DFT results

With HSE06, we obtain for Ta2MoPd (space group Fm-3m) (remark: doubtful: it includes the strain energy of another functional's geometry) a formation energy of -0.17 eV atom⁻¹.
With r²SCAN+rVV10, we obtain for Mg4Sc4ZnCu (space group Cmmm) (remark: doubtful: it includes the strain energy of another functional's geometry) a formation energy of -0.15 eV atom⁻¹.
Calculations on Ta2Pd3Ru3Si4 (space group I4/mmm) with GGA-PBEsol yield a formation energy of -0.44 eV atom⁻¹.
With PBEsol+D3(BJ), we obtain for InGaS2 (space group Pmn21) (remark: doubtful: it includes the strain energy of another functional's geometry) a formation energy of -0.68 eV atom⁻¹.
Calculations on SrCaNi2Ag2Si4 (space group C222) with AM05 yield a formation energy of -0.40 eV atom⁻¹.
With GGA-PBEsol, we obtain for Cd2MgSe2Te (space group P3m1) a formation energy of -0.65 eV atom⁻¹.
Calculations on MgS (space group P42/mnm) with MACE-MPA-0 (machine-learned potential) yield a formation energy of -1.41 eV atom⁻¹. In experiments on MgS (Fm-3m), the formation enthalpy is -347 kJ/mol (298 K).
Calculations on Ta3Au (space group Cmmm) with HSE06 yield a formation energy of -0.07 eV atom⁻¹.
Calculations on Sr2Ag2AsPO8 (space group Amm2) with PBEsol+D3(BJ) (remark: doubtful: it includes the strain energy of another functional's geometry) yield a formation energy of -1.90 eV atom⁻¹.
With r²SCAN+D4, we obtain for LaAuSi (space group I-4m2) (remark: doubtful: it includes the strain energy of another functional's geometry) a formation energy of -0.91 eV atom⁻¹.
With HSE06, we obtain for Na2BaO2 (space group P-3m1) a formation energy of -1.78 eV atom⁻¹.
Calculations on In2GaAlP3Bi (space group Cm) with MACE-MPA-0 (machine-learned potential) yield a formation energy of -0.18 eV atom⁻¹.
With SevenNet-l3i5 (machine-learned potential), we obtain for ordered SnSe0.5S0.25Te0.25 (space group Cmmm) a formation energy of -0.39 eV atom⁻¹.
With mBEEF, we obtain for Rb2HgSe (space group Fm-3m) a formation energy of -0.89 eV atom⁻¹.
With HSE06, we obtain for Ti2RuSi2 (space group P4/mbm) (remark: doubtful: it includes the strain energy of another functional's geometry) a formation energy of -0.91 eV atom⁻¹.
With optB88-vdW, we obtain for Zr2W3N5 (space group P-6m2) (remark: doubtful: it includes the strain energy of another functional's geometry) a formation energy of -0.91 eV atom⁻¹.
With r²SCAN+rVV10, we obtain for ZnNi2Cu3 (space group P6/mmm) a formation energy of 0.15 eV atom⁻¹.
Calculations on ordered PbS0.2Se0.6Te0.2 (space group I4mm) with LDA yield a formation energy of -0.50 eV atom⁻¹.
Calculations on TiAgGa (space group Amm2) with GGA-PBEsol yield a formation energy of -0.24 eV atom⁻¹.
With MACE-MPA-0 (machine-learned potential), we obtain for NbNi2Ag (space group P4/mmm) a formation energy of -0.02 eV atom⁻¹.
Calculations on BaGe2Si2 (space group P-3m1) with GGA-PBEsol yield a formation energy of -0.21 eV atom⁻¹.
With HSE06, we obtain for SrAgZn2Al (space group Imm2) (remark: doubtful: it includes the strain energy of another functional's geometry) a formation energy of -0.20 eV atom⁻¹.
Calculations on SrCuZn (space group P4/nmm) with PET-MAD-S 1.6 (machine-learned potential) yield a formation energy of -0.14 eV atom⁻¹.
Calculations on ScHf3Ti2 (space group Amm2) with r²SCAN yield a formation energy of 0.03 eV atom⁻¹.
Calculations on Ba2RuBO6 (space group Fm-3m) with MACE-MPA-0 (machine-learned potential) (remark: not the ground state) yield a formation energy of -1.67 eV atom⁻¹.
Calculations on HfSnS4 (space group I-4) with PET-MAD-S 1.6+D3(BJ) (machine-learned potential) yield a formation energy of -0.96 eV atom⁻¹.
Calculations on Sc2SeS (space group R3m) with GGA-PBEsol yield a formation energy of -1.89 eV atom⁻¹.
With PET-OMAD-S (machine-learned potential), we obtain for Pb2Zn2Se3Te (space group Cm) a formation energy of -0.44 eV atom⁻¹.
Calculations on Hg2Zn4Se3Te3 (space group P3m1) with GGA-PBEsol yield a formation energy of -0.37 eV atom⁻¹.
With LDA, we obtain for LiAgBiAsO6 (space group R3) (remark: doubtful: it includes the strain energy of another functional's geometry) a formation energy of -1.33 eV atom⁻¹.
With GAM, we obtain for CaCoRuGe2 (space group I-4m2) a formation energy of -0.15 eV atom⁻¹.
Calculations on TaWSi2C4 (space group P3m1) with GGA-PBEsol yield a formation energy of 0.11 eV atom⁻¹.